Calculated properties

crystal & space group & method & net magnetic moment μ [Bohr magnetons per atom] \\
\hline
GaSi$_2$As & I$\bar{4}$2d & HSE06 hybrid DFT & 0.00 \\